Calculated properties

[ωB97X-D3(BJ)] transition state for the gas-phase ligand-exchange reaction TaI₅ + BCl₃ → TaClI₄ + BCl₂I, singlet channel, step 2 out of 2: Ta–I separation for the bond that undergoes scission in the reaction = 2.96 Å, MBO(Ta–I) for the bond broken during the reaction = 0.54, B–Cl separation for the bond that undergoes scission in the reaction = 2.45 Å, MBO(B–Cl) for the bond broken during the reaction = 0.30, Ta–Cl distance (bond formed in the reaction) = 2.40 Å, Ta–Cl Mayer BO (bond made in the reaction) = 0.88